DFT results

We ran SOGGA on a (110)-oriented surface of L21 AlPd2Ti (film thickness 19.7 Å) (remark: doubtful: it includes the strain energy of another functional's geometry) and found that its surface energy is 1.78 J/m².
We ran PBEsol on a (0001)-oriented surface of MoPd2 (R-3m, No. 166) (film thickness 13.4 Å) and found that its surface energy is 1.35 J/m².
When a (110)-oriented surface of AgSbSn (F-43m, No. 216) (film thickness 7.1 Å) is calculated with LAK (remark: doubtful: it includes the strain energy of another functional's geometry), the surface energy is 0.29 J/m².
When a (001)-oriented surface of Mo6Nb5Ti (Immm, No. 71) (film thickness 20.3 Å) is calculated with r2SCAN, the surface energy is 2.65 J/m².
We ran r2SCAN on the (100) surface of AuAsTe (C2/m) (22.9 Å film) and found that its surface energy is 0.40 J/m².
When a (001)-oriented surface of O4SnZr (C2/c, No. 15) (film thickness 7.6 Å) is calculated with LDA (remark: doubtful: it includes the strain energy of another functional's geometry), the surface energy is 1.46 J/m².
We ran LDA on a (11-20)-oriented surface of GeMnPt (P-6m2, No. 187) (film thickness 10.6 Å) (remark: doubtful: it includes the strain energy of another functional's geometry) and found that its surface energy is 1.69 J/m².
When the (11-20) surface of LuLaO2 (R-3m) (10.1 Å film) is calculated with HSE06 (remark: doubtful: it includes the strain energy of another functional's geometry), the surface energy is 1.36 J/m².
When a (100)-oriented surface of ordered Ga0.2Al0.8As (I-4m2, No. 119) (film thickness 8.0 Å) is calculated with r2SCAN, the surface energy is 0.82 J/m².
When a (110)-oriented surface of BaPtZn3 (Cmc21, No. 36) (film thickness 8.1 Å) is calculated with MS-PBEl (remark: doubtful: it includes the strain energy of another functional's geometry), the surface energy is 0.65 J/m².
When a (100)-oriented surface of Co3Pt (I4/mmm, No. 139) (film thickness 5.4 Å) is calculated with HSEsol (remark: doubtful: it includes the strain energy of another functional's geometry), the surface energy is 1.94 J/m².
When a (110)-oriented surface of Au4Ba3Cu2 (C2/m, No. 12) (film thickness 8.5 Å) is calculated with HSE06 (remark: doubtful: it includes the strain energy of another functional's geometry), the surface energy is 0.63 J/m².
We ran BLYP on a (001)-oriented surface of Ca2O5W (C2, No. 5) (film thickness 16.1 Å) (remark: doubtful: it includes the strain energy of another functional's geometry) and found that its surface energy is 0.61 J/m².
We ran PBEsol on the (11-20) surface of Pd2CuIn (P3m1) (7.3 Å film) and found that its surface energy is 0.99 J/m².
When a (110)-oriented surface of FeV2W (Fm-3m, No. 225) (film thickness 8.3 Å) is calculated with HSE06 (remark: doubtful: it includes the strain energy of another functional's geometry), the surface energy is 3.42 J/m².
We ran HISS on a (001)-oriented surface of BeLiN (P21/c, No. 14) (film thickness 4.7 Å) (remark: doubtful: it includes the strain energy of another functional's geometry) and found that its surface energy is 2.73 J/m².
We ran PET-OMat-S (machine-learned potential) on a (11-20)-oriented surface of Co3Ni2Pt (P3m1, No. 156) (film thickness 7.7 Å) and found that its surface energy is 2.22 J/m².
We ran HSE06 on the (100) surface of Ir2CoNi (I-4m2) (3.6 Å film) (remark: doubtful: it includes the strain energy of another functional's geometry) and found that its surface energy is 1.51 J/m².
We ran HSE06 on a (11-20)-oriented surface of SZr2 (P-3m1, No. 164) (film thickness 10.6 Å) (remark: doubtful: it includes the strain energy of another functional's geometry) and found that its surface energy is 1.79 J/m².
We ran PBEsol on a (11-20)-oriented surface of AuIn2Ni (P-3m1, No. 164) (film thickness 6.2 Å) and found that its surface energy is 1.01 J/m².
We ran PBEsol on a (100)-oriented surface of Cl2Cs2F2Pb (I4/mmm, No. 139) (film thickness 7.3 Å) and found that its surface energy is 0.22 J/m².
We ran HISS on the (11-20) surface of In3GaTe4 (R-3m) (6.4 Å film) (remark: doubtful: it includes the strain energy of another functional's geometry) and found that its surface energy is 0.27 J/m².
When a (100)-oriented surface of Pd8Ta (I4/mmm, No. 139) (film thickness 16.5 Å) is calculated with HSE06 (remark: doubtful: it includes the strain energy of another functional's geometry), the surface energy is 1.78 J/m².
When a (010)-oriented surface of Ag2Al2Cu (Imm2, No. 44) (film thickness 3.8 Å) is calculated with SCAN+rVV10 (remark: doubtful: it includes the strain energy of another functional's geometry), the surface energy is 1.47 J/m².
We ran r2SCAN+SOC on a (010)-oriented surface of α-CNb2 (Pnma, No. 62) (film thickness 9.2 Å) (remark: doubtful: it includes the strain energy of another functional's geometry) and found that its surface energy is 3.20 J/m².
We ran LDA on a (010)-oriented surface of AlGa2P3 (Cc, No. 9) (film thickness 11.6 Å) (remark: doubtful: it includes the strain energy of another functional's geometry) and found that its surface energy is 1.08 J/m².
We ran r2SCAN+SOC on a (11-20)-oriented surface of ordered ScTe0.5Se0.5 (P-6m2, No. 187) (film thickness 5.8 Å) (remark: doubtful: it includes the strain energy of another functional's geometry) and found that its surface energy is 0.83 J/m².
When a (010)-oriented surface of Nb3Pd (Cmmm, No. 65) (film thickness 6.6 Å) is calculated with CHGNet 0.3.0 (machine-learned potential), the surface energy is 1.56 J/m².
When a (10-10)-oriented surface of Ag2AlBa (P63/mmc, No. 194) (film thickness 7.9 Å) is calculated with HSE06 (remark: doubtful: it includes the strain energy of another functional's geometry), the surface energy is 0.81 J/m².
When a (100)-oriented surface of Co3Pt4W2 (C2/m, No. 12) (film thickness 12.1 Å) is calculated with PET-OMat-S (machine-learned potential), the surface energy is 2.56 J/m².
We ran r2SCAN on a (11-20)-oriented surface of Ag2Cu4Ni (R3m, No. 160) (film thickness 6.6 Å) and found that its surface energy is 1.31 J/m².
We ran PBEsol on the (100) surface of Ag8Ge (I4/mmm) (8.6 Å film) and found that its surface energy is 1.12 J/m².